DFT results

With r2SCAN, we obtain for the P_Al substitution at the CSL Σ9 (221)[1-10] symmetric tilt boundary in RuAl (CsCl structure) (most stable site, one solute atom per 0.80 nm²) a shortest P-Ru distance from the solute of 2.22 Å, a shortest P-Al distance from the solute of 2.78 Å, a Bader charge of the P solute of -0.43 e and a Voronoi volume of the P solute of 12.0 Å³.

Calculations on the P-doped (11-21)[1-100] symmetric tilt GB in hcp Ru (most stable site, one solute atom per 0.84 nm²) with r2SCAN yield a shortest P-Ru distance from the solute of 2.41 Å, a Bader charge of the P solute of -0.28 e and a Voronoi volume of the P solute of 13.1 Å³.